monoclinic Mg₂ZnO₃ (Cc) (-1.2% equibiaxial strain in (001)) was studied in PET-OMat-S (machine-learned potential), where its energy relative to the unstrained cell equals 2.684 meV/atom and its mean in-plane stress, positive in tension equals -2.955 GPa.